Simulation summary

formula	system	functional	remark	formation energy at the electrode's Fermi level (against H2 molecules) [eV]
interstitial H in a stack of monoclinic HfO2(001) between TiN(111) electrodes	8.2 Å from the electrode's outer plane at interface 1, in the monoclinic HfO2, 6.3×10¹³ per cm²	LAK	one site in one model; only one void was searched; not checked against measurements	0.62